We ran r2SCAN with spin-orbit coupling on Pt2TlSe3 (space group P-3m1) and found that its E_inv (r2SCAN, negative for inverted bands) is 0.66 eV.
We ran r2SCAN with spin-orbit coupling on Sn3TeSe2 (space group P-3m1) and found that its E_inv (r2SCAN, negative for inverted bands) is 0.25 eV.
We ran r2SCAN with spin-orbit coupling on SiAs4Te7 (space group P-3m1) and found that its E_inv (r2SCAN, negative for inverted bands) is 0.20 eV.
We ran r2SCAN with spin-orbit coupling on Cd2OTe (space group I-42d) and found that its E_inv (r2SCAN, negative for inverted bands) is 0.12 eV.
When marcasite FeTe2 is calculated with r2SCAN with spin-orbit coupling, the E_inv (r2SCAN, negative for inverted bands) is 1.13 eV.